First-principles data

According to BLYP, potassium tritelluride (Pnma) (remark: doubtful: the k-points may have missed a band edge, or a crossing of bands) has an effective mass of electrons of 0.28 m_0.

In the lab, BaTiO3 (Pm-3m) shows a = 3.98 Å (E2_1 (perovskite type)) and a density of 6.017 g/cm³ (cubic, above 393 K). At the GGA-PBE level, cubic BTO (Pm-3m starting model) shows a lattice parameter a of 4.029 angstrom, a crystal density of 5.919 g/cm3, an average distance from each atom to its closest neighbor of 2.182 angstrom and a minimum nearest-neighbour distance for Ti of 2.015 angstrom.

At the GGA-PBEsol level, Ti$_{2}$VHfO$_{8}$ (Cmm2) ((100) biaxial strain, ε$_{∥}$ = +1%, ε$_{⊥}$ = 0) shows an average distance from each atom to its closest neighbor of 1.929 angstrom, a minimum distance from Hf to its nearest neighbors of 2.063 angstrom and a first-shell Hf bond distance (max.) of 2.094 angstrom.

According to GGA-PBE, MoRuCN (P-6m2) (at p = 4 GPa) has a N(E) within ~0.2 eV of E$_{F}$ of 0.679 states/eV per atom.

According to GGA-PBEsol, TiVHf$_{2}$Si$_{4}$ (Pm) has a crystal density of 7.710 g/cm3, an average distance from each atom to its closest neighbor of 2.496 angstrom, a lattice parameter a of 5.055 angstrom, a unit-cell edge length b of 3.679 angstrom, a lattice parameter c of 6.579 angstrom and a β angle of the conventional unit cell of 90.62 deg.

At the PBE0@PBE level, ZrGeSi$_{4}$N$_{8}$ (Pm) ((001) biaxial strain, ε$_{∥}$ = -3.6%, ε$_{⊥}$ = 0) shows a calculated minimum direct band gap of 4.569 eV.

At the GGA-PBEsol level, Nb$_{2}$Zr$_{2}$HfN$_{5}$ (I4mm) (at p = 10 GPa) shows a volume strain ε$_{V}$ of -3.119 %.

At the PBE0 level, ZnCd$_{2}$Te$_{3}$ (I-4m2) (-3% (001) biaxial strain) shows a calculated band gap E$_{g}$ of 2.15 eV.

At the r²SCAN level, wurtzite GaAs (P63mc) (+1.5% uniaxial strain along [0001]) shows an elastic strain energy of 2.414 meV atom⁻¹ and a uniaxial stress (tension positive) of 2.260 GPa.

At the GGA-PBE level, Co6MnO8 (R-3m) shows a cell volume per atom of 9.9 A^3/atom.

At the HSEsol level, Al$_{2}$ScN$_{3}$ (P6$_{3}$mc) ([1-100], [11-20] shear strain component = +2.25%) shows a calculated band gap E$_{g}$ of 4.48 eV.

According to GGA-PBE, B2 AlSc has a cell volume per atom of 19.3 A^3/atom.